DFT results

DFT-PBEsol gives IrCu (P-6m2) ((0001) in-plane biaxial strain of +1.5%) a lowest zone-center optical phonon frequency (negative if imaginary) of 111.3 cm-1.
DFT (LDA) predicts that EuGe2-type CaSi2 ((11-20) in-plane biaxial strain of -0.75%) has a lowest zone-center optical phonon frequency (negative if imaginary) of 194.0 cm-1.
DFT-PBEsol predicts that MgCdZn2O4 (P3m1) has a lowest zone-center optical phonon frequency (negative if imaginary) of 46.49 cm-1.
SevenNet-0 (machine-learned potential) gives Ni2CoInBi (P3m1) (remark: doubtful: it relaxed to a cell whose proportions differ from the given one's by over 8%) a lowest zone-center optical phonon frequency (negative if imaginary) of 59.62 cm-1.
PBE+D3(BJ) gives Cd2PI (R3m) ((0001) in-plane biaxial strain of +0.75%) a lowest zone-center optical phonon frequency (negative if imaginary) of 36.71 cm-1.
MACE-MPA-0 (machine-learned potential) predicts that CaF2-type NiSi2 (uniaxial strain ∥ [001]: -2.4%) has a lowest zone-center optical phonon frequency (negative if imaginary) of 261.5 cm-1.
PET-OMat-S (machine-learned potential) gives InGaAlSb3 (Imm2) ((100) in-plane biaxial strain of -1%) a lowest zone-center optical phonon frequency (negative if imaginary) of 43.10 cm-1.
DFT-PBEsol predicts that MgW (Cmmm) ((001) in-plane biaxial strain of +0.75%) has a lowest zone-center optical phonon frequency (negative if imaginary) of 109.2 cm-1.
DFT-PBE predicts that WC-type NbN ((0001) in-plane biaxial strain of -1.6%) has a lowest zone-center optical phonon frequency (negative if imaginary) of 524.3 cm-1.
MACE-MPA-0 (machine-learned potential) predicts that Ba2ZnN2 (I4/mmm) has a lowest zone-center optical phonon frequency (negative if imaginary) of 69.51 cm-1.
PET-MAD-S 1.6 (machine-learned potential) predicts that ReMoO6 (P4/mmm) has a lowest zone-center optical phonon frequency (negative if imaginary) of -130.6 cm-1.
DFT-PBEsol predicts that HfSnO4 (Cmmm) (+1.6% equibiaxial strain in (010), other strain components zero) has a lowest zone-center optical phonon frequency (negative if imaginary) of 112.2 cm-1 and a mean high-frequency relative permittivity of 4.640.
CHGNet 0.3.0 (machine-learned potential) predicts that ThPt2Si2 (P4/nmm) ((001) in-plane biaxial strain of -2%) has a lowest zone-center optical phonon frequency (negative if imaginary) of 32.79 cm-1.
PET-MAD-S 1.6 (machine-learned potential) gives a freestanding sheet of InSe a lowest zone-center optical phonon frequency (negative if imaginary) of 33.56 cm-1.
DFT-PBEsol predicts that KCaZrBiO6 (F-43m) has a lowest zone-center optical phonon frequency (negative if imaginary) of -194.2 cm-1.
PET-OMat-S (machine-learned potential) predicts that ordered PdGe0.25Si0.75 (Pm) has a lowest zone-center optical phonon frequency (negative if imaginary) of 81.32 cm-1.